Simulation summary

formula  space group  system  functional  result
Rb2LiAsF6  No. 225  -3.6% uniaxial strain along [001], other dimensions held  HSE06  mean nearest-neighbour (NN) spacing 2.218 angstrom; shortest As–X distance (X in the first shell) 2.049 angstrom; maximum first-shell bond length around arsenic 2.055 angstrom
BaGaO3  No. 221  -  r2SCAN  mean nearest-neighbour (NN) spacing 2.169 angstrom; a 4.005 angstrom; mean Ga-site bond distance (CN = 6) 2.003 angstrom
FeSn4  No. 124  +1.5% biaxial strain in the (001) plane, other dimensions held  PBEsol  mean nearest-neighbour (NN) spacing 2.682 angstrom; shortest Sn–X distance (X in the first shell) 2.682 angstrom; maximum first-shell bond length around tin 2.682 angstrom
Ag2CdCl4  No. 12  on the lattice of K2CdCl4  PBEsol  mean nearest-neighbour (NN) spacing 2.593 angstrom; mean Ag-site bond distance (CN = 7) 2.784 angstrom
α-MnSO4  -  +3% shear strain between [010] and [100]  r2SCAN  mean nearest-neighbour (NN) spacing 1.577 angstrom; shortest O–X distance (X in the first shell) 1.457 angstrom; maximum first-shell bond length around oxygen 1.498 angstrom
Ti5Rh  C2/m  +2.25% shear strain between [001] and [010]  r2SCAN  mean nearest-neighbour (NN) spacing 2.654 angstrom; shortest Rh–X distance (X in the first shell) 2.586 angstrom; maximum first-shell bond length around rhodium 3.338 angstrom
ordered Sn2ZnS1.5Se1.5  No. 12  on the lattice of Pb4Zn2S3Se3  r2SCAN  mean nearest-neighbour (NN) spacing 2.718 angstrom; mean Sn-site bond distance (CN = 6) 3.002 angstrom
TaP  Cmcm  +2% biaxial strain in the (001) plane, other dimensions held  r2SCAN  mean nearest-neighbour (NN) spacing 2.519 angstrom; shortest P–X distance (X in the first shell) 2.519 angstrom; maximum first-shell bond length around phosphorus 2.929 angstrom
VPt3  No. 221  +3% biaxial strain in the (001) plane, other dimensions held  PBEsol  mean nearest-neighbour (NN) spacing 2.777 angstrom; shortest V–X distance (X in the first shell) 2.777 angstrom; maximum first-shell bond length around vanadium 2.817 angstrom
CaAlGe  No. 187  on the lattice of BaAlGe  PBEsol  mean nearest-neighbour (NN) spacing 2.855 angstrom; mean Ca-site bond distance (CN = 12) 3.562 angstrom
AgBi  No. 51  on the lattice of CuBi  rev-vdW-DF2  mean nearest-neighbour (NN) spacing 2.751 angstrom; mean distance between the Ag site and its first-shell neighbors 2.938 angstrom
Sr2Fe4GeP3  No. 38  +1.5% shear strain between [100] and [010]  r2SCAN  mean nearest-neighbour (NN) spacing 2.385 angstrom; shortest Ge–X distance (X in the first shell) 2.305 angstrom; maximum first-shell bond length around germanium 2.317 angstrom
MgZrCoRh  No. 111  on the lattice of MgZrRuRh  r2SCAN  mean nearest-neighbour (NN) spacing 2.736 angstrom; mean Co-site bond distance (CN = 8) 2.754 angstrom
CoNi2Si4  No. 166  on the lattice of CoNi2Ge4  r2SCAN  mean nearest-neighbour (NN) spacing 2.377 angstrom; mean distance between the Si site and its first-shell neighbors 2.466 angstrom
CsLaCdSe3  No. 63  on the lattice of CsLaCdTe3  HSE06  mean nearest-neighbour (NN) spacing 2.970 angstrom
Si  No. 221  +2.25% biaxial strain in the (001) plane, other dimensions held  PBEsol  mean nearest-neighbour (NN) spacing 2.517 angstrom; shortest Si–X distance (X in the first shell) 2.517 angstrom; maximum first-shell bond length around silicon 2.574 angstrom
Ba3Hf2S7  No. 139  +1.2% shear strain between [110] and [001]  HSE06  mean nearest-neighbour (NN) spacing 2.673 angstrom; shortest Ba–X distance (X in the first shell) 3.106 angstrom; maximum first-shell bond length around barium 3.536 angstrom
ZrTeF2  Pmmn  on the lattice of ThTeF2  r2SCAN  mean nearest-neighbour (NN) spacing 2.527 angstrom; mean Zr-site bond distance (CN = 6) 2.463 angstrom
In5Sn2  No. 12  +1.5% uniaxial strain along [100], other dimensions held  r2SCAN  mean nearest-neighbour (NN) spacing 3.278 angstrom; shortest Sn–X distance (X in the first shell) 3.236 angstrom; maximum first-shell bond length around tin 3.468 angstrom
ordered Mg0.5Zn0.5Ag  No. 123  on the lattice of MgAg2Sn  r2SCAN  mean nearest-neighbour (NN) spacing 3.007 angstrom; mean Zn-site bond distance (CN = 12) 3.017 angstrom
rambergite (MnS)  -  spins 90° spiral  PBEsol  mean nearest-neighbour (NN) spacing 2.397 angstrom
ordered MgSe0.5S0.5  No. 115  -3% uniaxial strain along [100], other dimensions held  HSE06  mean nearest-neighbour (NN) spacing 2.463 angstrom; shortest Se–X distance (X in the first shell) 2.526 angstrom; maximum first-shell bond length around selenium 2.534 angstrom
Al2O  No. 141  on the lattice of Sc2O  r2SCAN  mean nearest-neighbour (NN) spacing 2.227 angstrom; mean Al-site bond distance (CN = 3) 2.398 angstrom
InGaAl4Se6  No. 8  +1.12% shear strain between [010] and [001]  HSE06+D3  mean nearest-neighbour (NN) spacing 2.448 angstrom; shortest Ga–X distance (X in the first shell) 2.490 angstrom; maximum first-shell bond length around gallium 2.506 angstrom